Calculations on CsTlCoBr4 (space group P21/m) with r2SCAN+U+rVV10 yield a heat of formation of -1.18 eV per atom.

Calculations on orthorhombic LaTe2 (space group Pma2) with r2SCAN+rVV10 yield a heat of formation of -1.64 eV per atom.

Calculations on rhombohedral RhY2Te (space group R3m) with r2SCAN+rVV10 yield a heat of formation of -1.13 eV per atom.

Calculations on monoclinic AgK5I6 (space group C2/m) with r2SCAN+rVV10 yield a heat of formation of -1.42 eV per atom.

Calculations on monoclinic CH3NH3AsO2·H2O (space group P21) with r2SCAN+rVV10 yield a heat of formation of -0.71 eV per atom.

Calculations on orthorhombic ZnRh2Zr2 (space group Immm) with r2SCAN yield a heat of formation of -0.72 eV per atom.

Calculations on trigonal ZnPt3Mg2 (space group P-3m1) with r2SCAN yield a heat of formation of -0.78 eV per atom.

Calculations on tetragonal In3Zr12Hf (space group P4/mmm) with r2SCAN yield a heat of formation of -0.20 eV per atom.

With r2SCAN, we obtain for Rb2Ni2PtS4 (space group Fmmm) a heat of formation of -0.86 eV per atom.

Calculations on TlZnScF6 (space group Imma) with r2SCAN yield a heat of formation of -3.18 eV per atom.

With r2SCAN, we obtain for Nb4SnC2Bi (space group P-6m2) a heat of formation of -0.38 eV per atom.

With r2SCAN, we obtain for orthorhombic GaCu3Ca4 (space group Pmm2) a heat of formation of -0.20 eV per atom.